Crystal & Space group & System & Theory & Remark & Result \\
\hline
HgRb$_{2}$SnTe$_{4}$(100) surface & I-42m, tetragonal & top layer 2 Te, then Rb$_{2}$HgSn, from the bulk band edges & r2SCAN+rVV10 & - & valence band maximum below the vacuum level 5.4 eV \\
Bi$_{0.5}$Sb$_{1.5}$MgO$_{6}$ & P4$_{2}$/mnm, tetragonal & randomly substituted solid solution & r2SCAN & - & enthalpy of mixing 5.8 meV/atom; mixing enthalpy interaction parameter 0.139 eV per shared site; theoretical density 6.49 g/cc; volume expansion relative to Vegard's rule 0.0 % \\
diamond-cubic Ge & Fd-3m & Sb on Ge's site next to interstitial H & HSE06 & - & pair binding energy (E$_{F}$ at the VBM, energy cost of separating the pair) -0.05 eV; pair binding energy (E$_{F}$ at midgap, energy cost of separating the pair) 0.70 eV; pair binding energy (E$_{F}$ at the CBM, energy cost of separating the pair) 0.85 eV; pair binding energy (neutral defects, energy cost of separating the pair) 1.37 eV \\
MgN$_{2}$Ta & I4$_{1}$/amd, tetragonal & - & r2SCAN & - & ΔE$_{f}$ -1.3 eV/atom \\
Ag$_{2}$AlGaTe$_{4}$ & I-4, tetragonal & F$_{\mathrm{Te}}$ center & r2SCAN+rVV10 with HSE06 band edges & - & transition level ε(-1/+1) measured from the VBM 0.68 eV; transition level ε(-1/+1) measured down from the CBM 0.96 eV \\
α-Al2O3 & R-3c & interstitial O next to interstitial O & HSE06 & O_i–O_i(-4) may not be converged; shallow levels aren't counted & lowest stable net charge -4 e \\
B$_{4}$La$_{2}$Rh$_{5}$(001) surface & Fmmm, orthorhombic & top layer 2 B, then La & r2SCAN & - & E$_{vac}$ − E$_{F}$ 2.3 eV \\
ClHHfTe & R3m, rhombohedral & - & r2SCAN+rVV10 & - & nearest-neighbour Hf–H distance 2.08 Å; nearest-neighbour H–Cl distance 2.69 Å; nearest-neighbour Hf–Te distance 2.86 Å \\
AgZn3GaS5 & P1 & interstitial H & HSE06 & - & transition level ε(-1/+1) measured from the VBM 1.89 eV; transition level ε(-1/+1) measured down from the CBM 0.97 eV \\
half-Heusler PtSbTb & - & As$_{\mathrm{Sb}}$ center, in the growth regime where the defect forms most readily & r2SCAN with HSE06 band edges & - & formation energy at the VBM for charge state 0 0.43 eV \\
sinoite (disilicon dinitride oxide) & - & O$_{\mathrm{N}}$–N$_{\mathrm{O}}$ center & r2SCAN & - & pair binding energy (N$_{\mathrm{O}}$ (q = 0) + O$_{\mathrm{N}}$ (q = +1) -> (N$_{\mathrm{O}}$–O$_{\mathrm{N}}$) (q = +1), energy cost of separating the pair) 0.07 eV; pair binding energy (N$_{\mathrm{O}}$ (q = -1) + O$_{\mathrm{N}}$ (q = +1) -> (N$_{\mathrm{O}}$–O$_{\mathrm{N}}$) (q = 0), energy cost of separating the pair) 1.03 eV; pair binding energy (N$_{\mathrm{O}}$ (q = -1) + O$_{\mathrm{N}}$ (q = -1) -> (N$_{\mathrm{O}}$–O$_{\mathrm{N}}$) (q = -2), energy cost of separating the pair) 0.09 eV \\
SrCa4Se5 & C2/m & (101) surface, ending in SrCa4Se5 over SrCa4Se5, from the bulk band edges & HSE06 & - & EA 2.2 eV \\
La$_{2}$O$_{6}$RhY & P2$_{1}$/c, monoclinic & La$_{\mathrm{Y}}$ center, in the growth regime where the defect forms most readily & r2SCAN with HSE06 band edges & - & formation energy at the VBM for charge state 0 0.97 eV \\
AgHg2AlTe4 & I-42m & (001) surface, ending in half a plane of Hg over 2 Te & r2SCAN+rVV10 & - & γ$_{surf}$ 0.2 J m⁻² \\
HZO & Pc, monoclinic & O$_{\mathrm{i}}$–O$_{\mathrm{i}}$ center, ordered alloy & HSE06 & the host may rearrange around O_i–O_i(+4); O_i–O_i(+4) may not be converged; shallow levels aren't counted & highest thermodynamically stable charge state 4 e \\
Mg2CdZn2Se5 & Imm2 & (100) surface, ending in Mg2CdZn2Se5 over Mg2CdZn2Se5, from the bulk band edges & r2SCAN+rVV10 & - & valence band maximum below the vacuum level 5.9 eV \\
clinopyroxene Ge$_{2}$InNaO$_{6}$(11-1) surface & - & top layer NaO, then Ge & r2SCAN & - & occupied surface-state energy relative to the VBM 0.75 eV; mean tensile surface stress (τ$_{11}$ + τ$_{22}$)/2 -0.2 N/m \\
AuInO2 & R-3m & (11-20) surface, ending in AuInO2 over AuInO2, from the bulk band edges & HSE06 & - & EA 4.0 eV \\
Sr4Se3S & P4/mmm & Se vacancy, site 1c at 0.5 0.5 0, in the growth that favours it most & r2SCAN+rVV10 with HSE06 band edges & further charges may be stable & defect formation energy E^f for a mid-gap Fermi level -0.59 eV \\
NaVSi2O6 & C2/c & (11-1) surface, ending in NaO over Si & r2SCAN+U & - & outward displacement of the outermost Na atoms relative to the slab centre 0.17 Å; outward displacement of the outermost O atoms relative to the slab centre -0.07 Å \\
DySe$_{2}$Tl & R-3m, rhombohedral & V$_{\mathrm{Dy}}$ center, in the growth regime where the defect forms most readily & r2SCAN+rVV10 with HSE06 band edges & - & formation energy at the VBM for charge state 0 1.09 eV; formation energy at the VBM for charge state -1 1.10 eV; formation energy at the VBM for charge state -2 1.14 eV; formation energy at the VBM for charge state -3 1.21 eV \\
alpha-iron tetraphosphide(010) surface & - & top layer a half layer of Fe, then 2 P, 2 P and Fe, from the bulk band edges & HSE06 & - & valence band maximum below the vacuum level 5.9 eV \\
Tm2ReB6 & Pbam & (041) surface, ending in B over 2 B & r2SCAN & - & E$_{vac}$ − E$_{F}$ 3.9 eV \\
double perovskite GeLa$_{2}$MgO$_{6}$(10-14) surface & - & top layer O, then O and La$_{2}$MgGeO$_{2}$ & r2SCAN & - & γ$_{surf}$ 1.3 J m⁻² \\